DFT results

- MgHg₂S₃ in Cmc2₁: r2SCAN electron effective mass 0.15 electron masses
- In₂AlGaS₃Se, ultrathin sheet: PBEsol electron effective mass 0.26 electron masses
- MgSnSi₂O₆ in R3, ultrathin sheet, 3 layers: rev-vdW-DF2 electron effective mass 1.06 electron masses
- In₂HfSiO₇ in Cm: LDA electron effective mass 0.41 electron masses
- Sc₂C₃N₆ in R32: r2SCAN (remark: doubtful) electron effective mass 0.97 electron masses
- GeSe in R3̄m, ultrathin sheet, 2 layers: WC electron effective mass 0.14 electron masses
- Ca₃STe₂ in P6₃/mmc: PBEsol+D3(BJ) electron effective mass 0.43 electron masses
- Cs₂CaI₄ in I4/mmm: PBEsol electron effective mass 0.57 electron masses